Crystal & Symmetry & Theory & Formation energy from the elements [eV/atom] \\
\hline
RbCuZrS3 & Cmcm & r²SCAN & -1.50 \\